Simulation summary

compound  symmetry  method  lightness in the CIE L*a*b* color space  a*  CIELAB yellow-blue coordinate b*  CIE 1976 a,b chroma
AsIn2  P-3m1, No. 164  r²SCAN+rVV10  84  1  -4  4